Calculated properties

[RPBE] zinc-blende CdSe in F-43m, -1% biaxial strain in the (001) plane: hole mass (harmonic mean over directions) = 0.166 m_e, energy relative to the unstrained cell = 1.011 meV/atom, mean in-plane stress, positive in tension = -0.422 GPa [observed: unstrained CdSe (P63mc): hole mass = 0.6 m_e]